Simulation summary

We ran r2SCAN+rVV10 on the band of the symmetric Si-O stretch of O bonded to C and Si (mixed with the symmetric Si-O stretch of O bonded to two Si; one mode per cell) at the reacting site after the step O-H* + SiPh(OMe)3 → O-SiPh(OMe)2* + MeOH on amorphous SiO2 with 4.1 OH per nm² (1.5 nm² cell) (remark: such values missed their lab check in r2SCAN+rVV10; one small patch, and a learned potential made the glass; the product may have lower forms) and found that its harmonic normal-mode frequency is 785 cm-1. When BF<sub>3</sub> precursor or reactant on an unpassivated monoclinic HfO<sub>2</sub>(001) surface (undissociated, 0.95 molecules/nm²) is calculated with r2SCAN+rVV10 (remark: partly dissociated, with a bond stretched by over 18%; the surface is metastable, as it has a lower form; at best metastable, as a reacted form is lower in r2SCAN+rVV10; a bond of the surface opens), the d<sub>min</sub>(F_ads-Hf_surf) is 2.08 Å, the d<sub>min</sub>(B_ads-O_surf) is 1.40 Å and the largest-magnitude change in B-F bond length on adsorption (signed) is 0.257 Å.